{"formula": "MnCoSb", "sg": "P4/nmm", "xc": "r²SCAN", "R at λ = 450 nm [%]": 43, "R at λ = 550 nm [%]": 42, "R at λ = 633 nm [%]": 47, "R at λ = 650 nm [%]": 46}
{"formula": "TbOsB2", "sg": "Pnma, orthorhombic", "xc": "r²SCAN", "R at λ = 450 nm [%]": 44, "R at λ = 550 nm [%]": 48, "R at λ = 633 nm [%]": 48, "R at λ = 650 nm [%]": 48}
{"formula": "ZnIn6Bi", "sg": "C2/m, monoclinic", "xc": "r²SCAN", "R at λ = 450 nm [%]": 86, "R at λ = 550 nm [%]": 84, "R at λ = 633 nm [%]": 84, "R at λ = 650 nm [%]": 84}
{"formula": "Ru2AlSn", "sg": "Fm-3m, cubic", "xc": "r²SCAN", "R at λ = 450 nm [%]": 44, "R at λ = 550 nm [%]": 41, "R at λ = 633 nm [%]": 36, "R at λ = 650 nm [%]": 34}